* Ta4Bi5AgO18(111) slab in Cm: r2SCAN surface energy 0.89 J/m²
* NaTi2Ta2N5 in C2/m, (001) surface: PBEsol surface energy 1.34 J/m²
* ordered Mg0.5Cd0.5S(100) slab in Pna21: r2SCAN surface energy 0.53 J/m²
* BaLaScOsSiO3 in P4/nmm, (001) surface: r2SCAN surface energy 0.60 J/m²
* WTl2O4(100) slab in P212121: r2SCAN+rVV10 (remark: perhaps lowered by a distortion) surface energy 0.31 J/m²
* LuFrO2(10-17) slab in R-3m: r2SCAN+rVV10 surface energy 0.43 J/m²
* Al2Ni3Sb2(0001) slab in R-3m, nonmagnetic calculation: PBEsol surface energy 0.16 J/m²
* CuAl in P2/m, (10-1) surface: r2SCAN surface energy 1.06 J/m²
* Al5Ni8Mn7(113) slab in P4/mmm: r2SCAN surface energy 1.98 J/m²
* SnCu3(11-20) slab in P63/mmc: r2SCAN (remark: perhaps lowered by a distortion) surface energy 1.10 J/m²
* AlMg3CuTe5(10-10) slab in P3m1: r2SCAN+rVV10 (remark: may be polar) surface energy 0.49 J/m²
* chalcopyrite InLiTe2(110) slab in I-42d: r2SCAN surface energy 0.34 J/m²
* Zr3Sc8Na3S16(10-14) slab in R3m: r2SCAN surface energy 0.55 J/m²
* Ta12CrO33(110) slab in C2, nonmagnetic calculation: r2SCAN surface energy 1.06 J/m²
* Cu3LaAs2(0001) slab in P-3m1: r2SCAN surface energy 0.70 J/m²
* InLa2Ge2(310) slab in P4/mbm: r2SCAN+rVV10 surface energy 1.03 J/m²
* Ta6CN2(10-11) slab in P-31m: PBEsol surface energy 3.17 J/m²
* SnSiS4 in I-4, (110) surface: r2SCAN surface energy 0.47 J/m²
* AlGa2N3(116) slab in I-4m2: r2SCAN surface energy 2.19 J/m²
* AlAgCl4(131) slab in Cmmm: r2SCAN surface energy 0.11 J/m²
* TiV47Ga15BC16 in Pm, (10-1) surface: r2SCAN surface energy 2.27 J/m²
* VAg3Te4(100) slab in P-43m: r2SCAN surface energy 0.28 J/m²
* Sn2Ni20GeB6(111) slab in Fm-3m, nonmagnetic calculation: r2SCAN surface energy 1.93 J/m²
* Lu16O23(11-1) slab in P1: r2SCAN surface energy 1.14 J/m²